Simulation summary

α-cristobalite SiO2(101) with OSiMe3 and OH coverages of 2.4 and 2.4 nm⁻², N atom (in a molecule with no bond to the surface; bonded to 2 C and Sn; one of 3 alike) of intact adsorbed Sn(NMe2)4, surface coverage 0.61 nm⁻² by PBEsol ΔSCF on r2SCAN+rVV10 geometries (remark: its lab check passed, but had no case like this; one of several forms of this termination; at best metastable, as a reacted form is lower) => N 1s BE (vs. E_vac of the adsorbate-free surface, one-point calibration to experiment) 402.95 eV
clean Ru(0001), C atom (in C13H17HfO; bonded to H, 2 C and Hf; one of 6 alike) of reacted Hf(MeCp)2Me(OMe) (split into C13H17HfO (on Ru) and CH3 (on Ru)), surface coverage 0.63 nm⁻² by RPBE ΔSCF on r2SCAN+rVV10 geometries (remark: not checked against measurements; other products may be lower; a charge-transfer final state, so the main line may lie higher) => core-level C 1s binding-energy shift (relative to C bonded to H, 2 C and Hf in gaseous Hf(MeCp)2Me(OMe), a weighted mean over 8 such atoms, after adding the adsorbate-free surface's work function) -0.24 eV
diamond cubic Si, substitutional gold atom complexed with a substitutional bismuth atom, spin magnetic moments of 3 and 2 μB in charge states +1 and 0, respectively, metastable in charge state 0 by HISS (remark: the spin is unsure; such barriers missed their lab check, and real ones can be far lower) => activation barrier for capture of an electron at charge +1, Marcus model 2.21 eV, E_b (Marcus), hole capture, q = 0 0.19 eV
amorphous In-Ga-Zn-O (In:Ga:Zn = 3:2:1), O atom (neighbours Ga at 1.87 Å (which has 4 O), Zn at 1.91 Å (3 O), In at 2.18 Å (5 O), In at 2.48 Å (6 O); 2.47 Å from the defect) at an O vacancy (charge +2; the missing O was bonded to 2 In, 1 Ga and 1 Zn; nearest metals In at 2.3 Å, In at 2.3 Å, Ga at 2.3 Å, Zn at 2.4 Å and Ga at 3.6 Å), 1 eV broadening, energies calibrated against the measured ZnO peak by LAK with a full core hole on r2SCAN geometries (remark: not checked against measurements; a learned potential made the glass; includes a lasting rearrangement of the glass) => O K-edge XANES peak height (absolute cross section, peak 1 of 2) 1.47 Mb, O K-edge absorption cross section at the 2nd of 2 peaks 0.70 Mb
surface reaction SiClI2(ads) → SiClI(ads) + I(ads) on C49-TiSi2(021) with Si termination (lattice parameters a < c < b) by rev-vdW-DF2 (remark: this method missed its lab check; the surface itself rearranges; an adsorbate has partly split; further bonds break past the saddle) => E_a from the adsorbed reactant 0.14 eV
non-crystalline In-Zn oxide of metal composition In:Zn = 1:3, Zn atom (bonded to 5 O; to 4 O without the defect; 2.58 Å from the defect) at interstitial H (charge -1; as a hydroxyl; nearest metals In at 2.4 Å, In at 2.5 Å, Zn at 2.6 Å, Zn at 2.8 Å and In at 3.0 Å) by HSE06 on r2SCAN geometries (remark: such values missed their lab check; a learned potential made the glass; it may ionize in a larger cell; metals trap two of the electrons, and in HSE06 such forms are almost never as stable as charge +1) => ⁶⁷Zn NQCC (C_Q) -23.1 MHz
bare Cu(111), S atom (bonded to 2 C, and to 2 Cu of the surface) of intact adsorbed Et2S, coverage 1.14 per nm² by PBEsol ΔSCF on r2SCAN+rVV10 geometries (remark: its lab check passed, but had no case like this) => BE(S 2p3/2) relative to the Fermi edge with single-line experimental calibration 163.68 eV
reaction Ni(CH2CHCH2)* → Ni* + CH2CHCH2* on Ni/Si-terminated NiSi(010) (axes b < a < c) by r2SCAN+rVV10//rev-vdW-DF2 (remark: this method puts whole depositions too far uphill) => reaction energy relative to isolated adsorbed species, without coadsorbate interactions -0.14 eV
m-ZrO2 (001) slab in vacuum (P21/c, 6 cation layers), 2×1 lateral cell (54 Å²), no adsorbates, 1 substitutional Sn at Zr sites, dopants in the subsurface cation layer by r2SCAN+rVV10 (remark: not checked against measurements; the k-mesh can miss a band edge) => ionisation energy at the face closer to the dopants 8.06 eV, IP (far surface) 7.93 eV, electron affinity of the surface near the dopants 4.03 eV, surface electron affinity on the side of the slab furthest from the dopant atoms 3.90 eV, calculated band-gap energy (counting any surface states) 4.03 eV
the aqueous cleavage of the Si-B bond of SiH2(OH)-BH3⁻ (a cluster model of boron-doped silicon) by acid hydrolysis with H3O⁺, 3 further explicit waters, etchant at 1 mol/L, direct path with no adduct by PBE0-D3(BJ)/SMD//B3LYP-D4 (remark: this method missed its lab check; the change with temperature is unreliable; probably too high, as the hydronium must stay beside the bond) => log10 of the reaction rate per bond in 1/s from the Eyring equation at 80 °C with 1 M etchant 2.1, log10 of the reaction rate per bond in 1/s from the Eyring equation at 160 °C with 1 M etchant 2.5
ordered Hf0.5Zr0.5O2 [Pc], silver on the hafnium site, polar orthorhombic phase, Hf and Zr in alternate (001) planes, charge 0, spin 1/2, about C1 symmetry, nucleus: Hf with 7 O at 2.09 to 2.25 Å, 3.79 Å from the atom with the most spin by DD-PBE0 on HSE06 geometries => Voronoi atomic spin population ρ 0.001 electrons
non-crystalline Ga-Zn oxide of metal composition Ga:Zn = 1:5, Zn atom (bonded to 4 O; 3.09 Å from the defect) at an O vacancy holding one H (charge -1; as H on metal; the missing O was bonded to 4 Zn; nearest metals Zn at 1.6 Å, Zn at 1.8 Å, Zn at 2.1 Å, Zn at 2.3 Å and Zn at 3.1 Å) by r2SCAN (remark: such values missed their lab check; a learned potential made the glass; it may ionize in a larger cell; metals trap two of the electrons, and in HSE06 such forms are almost never as stable as charge +1) => ⁶⁷Zn NQCC (C_Q) -19.8 MHz, EFG tensor asymmetry 0.86